At the RPBE ΔSCF on r²SCAN+rVV10 geometries level, a surface Co atom (bonded to 9 Co, and to C of the adsorbate; level with the adsorbate-free surface's top heavy atom) beside reacted PhSH (split into C6H5S (on Co) and H (on Co)) on clean Co(0001) (surface coverage 1.19 nm⁻²) (remark: its lab check passed, but had no case like this; its calibration, in a metal, may not carry over; other products may be lower; about the mean of a spin-split line) shows a Co 2p3/2 BE (vs. E_F, one-point calibration to experiment) of 778.11 eV.

At the RPBE ΔSCF on r²SCAN+rVV10 geometries level, a surface Co atom (bonded to 7 Si, and to Ta of the adsorbate; 0.3 Å below the adsorbate-free surface's top heavy atom) beside intact adsorbed TaCl5 on clean Si-Co-Si trilayer-terminated CoSi2(111) (surface coverage 0.91 nm⁻²) (remark: its lab check passed, but had no case like this; its calibration, in a metal, may not carry over; at best metastable, as a reacted form is lower) shows a Co 2p3/2 BE (vs. E_F, one-point calibration to experiment) of 778.78 eV.